Calculated properties

Q: What does MACE-MPA-0 (machine-learned potential) give for orthorhombic Nb4Ag in Fmmm, #69 (remark: without LO-TO splitting)?
A: The highest optical phonon frequency at Γ is 186 1/cm.

Q: What does DD-r2SCANH give for triclinic C6H6BIO2 in P-1, #2 (at 1 GPa)?
A: The calculated bandgap energy is 5.6 eV.

Q: What does AM05 give for triclinic CoRh3As4P4 in P1, #1?
A: The calculated lowest direct bandgap is 0.398 eV.

Q: What does DFT-r2SCAN give for trigonal TaWMo2C4 in P3m1, #156?
A: The lattice parameter a is 2.945 Å, the lattice constant c is 11.37 Å, the crystal density is 11.76 g/cm³, the mean distance to the closest neighbouring atom is 2.199 Å, the shortest center-to-vertex distance in the W coordination polyhedron is 2.183 Å and the largest W–ligand distance in the first coordination shell is 2.217 Å.